Hg$_2$Mg$_3$ZnSe$_6$ in No. 1; MACE-MPA-0 (machine-learned potential); formation energy -0.8 eV per atom
Na$_2$LiN$_3$O$_6$ in No. 44; MACE-MPA-0 (machine-learned potential); formation energy -1.0 eV per atom
rock-salt HfN; RPBE (remark: doubtful: it includes the strain energy of another functional's geometry); formation energy -1.7 eV per atom [measured: formation enthalpy = -374 kJ/mol (298 K)]
Ge$_2$SiN$_4$ in No. 6; PET-OMAD-S (machine-learned potential); formation energy -0.5 eV per atom